crystal & case & functional & remark & initial-state In 1s binding-energy shift (relative to its element's mean in the defect-free film) [eV] & initial-state In 1s binding-energy shift (relative to the same atom without the defect) [eV] \\
\hline
low-density amorphous InGaZnO$_{4}$ (4.75 g/cm³) & In atom (bonded to 5 O; 3.91 Å from the defect) at an O vacancy holding one H (charge +1; as H on metal; the missing O was bonded to 2 In and 1 Ga; nearest metals Ga at 1.9 Å, In at 2.1 Å, In at 2.5 Å, Ga at 3.3 Å and In at 3.7 Å) & r2SCAN & not checked against measurements; a learned potential made the glass; without the cell's charged background, about 0.2 eV higher per unit of positive charge; with the core hole its sign may differ & 0.29 & 0.25 \\
amorphous mixed oxide of indium, gallium and zinc in the atomic proportions 2:1:1 & In atom (bonded to 6 O; 3.67 Å from the defect) at an O vacancy holding one H (charge +1; as H on metal; the missing O was bonded to 1 In, 1 Ga and 1 Zn; nearest metals Ga at 1.7 Å, Zn at 2.1 Å, In at 2.1 Å, In at 3.6 Å and In at 3.8 Å) & r2SCAN & not checked against measurements; a learned potential made the glass; without the cell's charged background, about 0.2 eV higher per unit of positive charge; with the core hole its sign may differ & -0.21 & 0.00 \\